DFT results

When hexagonal ordered Zr0.5Ti0.5 [P-6m2] (1 + 1 superlattice) is calculated with DFT (PBEsol), the resistivity times mean free path, ρλ (along c) is 14.31 10⁻¹⁶ Ω m². We ran rSCAN on orthorhombic ordered PdGe0.5Si0.5 [Pmc21] and found that its density of states within about 0.4 eV of the Fermi level is 0.256 states/eV per atom. We ran DFT (r2SCAN) on triclinic Li4TeSeO6 [P1] (2 + 2 superlattice) (remark: doubtful: it includes the strain energy of another functional's geometry) and found that its energy of formation is -1.7 eV per atom. When a sheet of GaS (two layers, parallel, S over S) is calculated with r2SCAN+D3(BJ), the electron affinity is 3.8 eV. We ran MACE-MPA-0+D3(BJ) (machine-learned potential) on a free-standing 2D crystal of InS (indium monosulfide) and found that its energy of formation is -0.5 eV per atom. We ran DFT (r2SCAN) on tetragonal Mg3SSe2 [I-4m2] and found that its density is 2.920 g/cm³, its mean distance to the nearest neighbour is 2.515 Å, its lattice constant a is 4.135 Å, its lattice constant c is 17.49 Å and its mean distance from Mg to its 4 nearest neighbours is 2.530 Å. We ran revPBE on orthorhombic MnCoPt3Ni3 [Pmmm] (2 + 2 superlattice) and found that its net moment is 1.1 μB per atom. We ran DFT-LDA on a sheet of InGaS2 (two layers, turned 180°, S over a hollow) and found that its calculated band gap is 1.3 eV. We ran DFT (PBE) on orthorhombic ordered Cd0.5Zn0.5Se0.5S0.5 [Pmm2] (1 + 1 superlattice) and found that its density is 4.861 g/cm³, its mean distance to the nearest neighbour is 2.462 Å, its lattice constant a is 4.072 Å, its lattice constant b is 4.121 Å, its lattice constant c is 5.880 Å and its mean distance from Se to its 4 nearest neighbours is 2.567 Å. When a sheet of InSe (two layers, turned 180°, Se over Se) is calculated with DFT-LDA, the calculated band gap is 1.1 eV. When orthorhombic SrGaSi [Pmma] (1 + 1 superlattice) is calculated with PET-OMat-S (machine-learned potential), the energy of formation is -0.4 eV per atom. When a free-standing 2D crystal of HfSTe (two layers, parallel, S over S) is calculated with DFT-LDA (remark: doubtful), the work function is 4.9 eV. When a free-standing 2D crystal of WTe2 (tungsten telluride) (two layers, parallel, Te over Te) is calculated with DFT (PBEsol), the electron affinity is 3.6 eV. When dhcp aluminum is calculated with DFT (r2SCAN), the calculated band gap is 0.0 eV. In experiments on Al (phase not stated), the band gap is 0 eV (a metal, no gap). We ran optB88-vdW on a free-standing 2D crystal of TiSe2 (titanium diselenide) (two layers, parallel, Se over Ti) and found that its density of states within about 0.2 eV of the Fermi level is 0.285 states/eV per atom. When orthorhombic NbTiGe2 [Pmmm] is calculated with rSCAN (remark: doubtful: it includes the strain energy of another functional's geometry), the energy of formation is -0.4 eV per atom. When monoclinic MgZnPI [Pc] (2 + 2 superlattice) is calculated with PBE0@PBE, the calculated band gap is 2.5 eV. We ran MACE-MPA-0 (machine-learned potential) on trigonal Hf2Mo2CN3 [P3m1] and found that its bulk modulus is 263 GPa. We ran PET-OMat-S (machine-learned potential) on Nb2Mo3W3 [R-3m] (1 + 1 superlattice) and found that its bulk modulus is 249 GPa. We ran DFT (PBE) on HfMoN2 [P-6m2] and found that its volume is 11 Å³ per atom. We ran DFT-LDA on rhombohedral TaMoW6 [R-3m] (1 + 1 superlattice) and found that its density of states within about 0.4 eV of the Fermi level is 0.454 states/eV per atom. We ran rev-vdW-DF2 on a sheet of Ge2SbScSe5 (two layers, parallel, Se over Sb) and found that its lattice constant a is 3.966 Å, its mean distance to the nearest neighbour is 2.759 Å, its height between the outermost atoms is 29.28 Å and its spacing of the two layers' centres is 16.16 Å. We ran revTPSS on a sheet of ScSbSe2Te (two layers, turned 180°, Te over Se) (remark: doubtful: the gap is so narrow that the bands may be crossed or inverted) and found that its calculated band gap is 0.0 eV. We ran MACE-MPA-0 (machine-learned potential) on CoNiSi2Ge2 [R-3m] (2 + 2 superlattice) and found that its volume is 14 Å³ per atom. We ran LAK on a sheet of GaSe and found that its calculated band gap is 2.9 eV. We ran DFT (PBEsol) on Co2NiPdGeSi3 [Pm] (1 + 1 superlattice) and found that its density of states within about 0.4 eV of the Fermi level is 0.337 states/eV per atom. When monoclinic Mg3In3SiGe [Pm] (1 + 1 superlattice) is calculated with DFT (PBEsol) (remark: doubtful: it includes the strain energy of another functional's geometry), the energy of formation is 0.0 eV per atom. When trigonal AlGaCO [P3m1] (3 + 3 superlattice) is calculated with DFT (PBEsol), the density of states within about 0.4 eV of the Fermi level is 0.084 states/eV per atom. When CoCuAs2P2 [P1] (4 + 4 superlattice) is calculated with DFT (PBEsol) (remark: doubtful: it includes the strain energy of another functional's geometry), the energy of formation is -0.2 eV per atom. We ran PET-MAD-S 1.6 (machine-learned potential) on Hf3ZrSi2N2 [Pm] and found that its elastic Debye temperature is 398.0 K. We ran DFT-LDA on trigonal ordered MnNiSe0.5S0.5Te [P3m1] (1 + 1 superlattice) and found that its net moment is 0.8 μB per atom. We ran r2SCAN+rVV10 on a free-standing 2D crystal of WSSe (two layers, parallel, S over Se) and found that its calculated band gap is 1.3 eV.